DFT results

| Formula | Symmetry | Method | Remark | Result |
|---|---|---|---|---|
| Y3GaSe6 | Cmc2_1, orthorhombic | r2SCAN+rVV10 | - | bulk-to-shear modulus ratio 2.10; longitudinal elastic wave velocity (vl) 4.33 km/s; transverse sound velocity 2.34 km/s; Debye sound velocity vD 2.61 km/s; Debye temperature 263 K; κL,min 0.57 W m-1 K-1 |
| Zr3Ni2Cu4 | P-62m, hexagonal | r2SCAN meta-GGA | metallic, and in good metals electrons carry most of the heat | bulk-to-shear modulus ratio 3.06; longitudinal elastic wave velocity (vl) 5.19 km/s; transverse sound velocity 2.48 km/s; Debye sound velocity vD 2.79 km/s; Debye temperature 337 K; κL,min 0.93 W m-1 K-1 |
| LaMnFeC2 | I-4m2, tetragonal | r2SCAN meta-GGA | - | single-crystal elastic constant C11 279 GPa; single-crystal elastic constant C12 129 GPa; single-crystal elastic constant C13 94.5 GPa; single-crystal elastic constant C33 262 GPa; single-crystal elastic constant C44 59.6 GPa; single-crystal elastic constant C66 161 GPa |
| Pd2Cu4Au3 | C2/m | r2SCAN meta-GGA | - | ρλ figure of merit along the worst transport axis 11.0 ×10⁻¹⁶ Ω m² |
| Sc5HfAl6 | Immm, orthorhombic | r2SCAN meta-GGA | - | width of the photon-energy range with hyperbolic dispersion 0.00 eV; mean interband ε″ (800–2500 nm) 24 |
| Na2CaMoF8 | Pmmm | HSE06 hybrid DFT | - | size of the largest magnetic moment inside any molybdenum atomic sphere 1.20 μ_B |
| La5AgSn2 | I4/mmm, tetragonal | r2SCAN meta-GGA | - | real relative permittivity (n² − k²) at 633 nm -6.2; imaginary part of the dielectric function at 633 nm 19 |
| Ca5Si2As6 | Pbam, orthorhombic | r2SCAN meta-GGA | - | atomic volume 23.8 Å^3/atom |
| Ag2PtCl2F4 | C2/m, monoclinic | r2SCAN meta-GGA | - | electron effective mass for density of states calculations 2.0 m_e; effective density of states for electrons at T = 300 K 6.9e+19 cm^-3; gap to the next-higher conduction band 1.26 eV; hole effective mass mh* 3.0 m_e; density-of-states mass md* for holes 8.8 m_e; effective density of states in the valence band at 300 K 6.5e+20 cm^-3 |
| CeRhSi | Pnma | r2SCAN shifted to the HSE06 gap | - | refractive index na at 589 nm 3.05; refractive index at 589 nm for light polarized along b 4.12; c-axis refractive index at 589 nm 3.62 |
| Cs3DyEr2Se6 | C2/m | r2SCAN+rVV10 | - | energy separation ΔE to the next valence band 0.00 eV |
| AgTa3O8 | Ibam, orthorhombic | r2SCAN meta-GGA | - | formation energy relative to the convex hull 10 meV atom⁻¹; cohesive energy (E_coh) 6.85 eV per atom; crystallographic density Dx 9.70 g/cm3; heat of formation with spin-orbit effects included -2.726 eV per atom |